Computed values

AuTc2Zr3 (P4/mmm, No. 123) by r2SCAN -> formation energy -0.53 eV per atom
PtMo2 (C2/m, No. 12) by r2SCAN -> formation energy -0.14 eV per atom
Zn2PtBaGe (I4mm, No. 107) by r2SCAN -> formation energy -0.59 eV per atom
MgCu2Na2Se4 (C2/m, No. 12) by r2SCAN -> formation energy -0.81 eV per atom